Simulation summary

formula & space group & functional & B0 [GPa] \\
\hline
orthorhombic Al₂Fe₂SiB₆ & Cmmm & PBEsol & 226 \\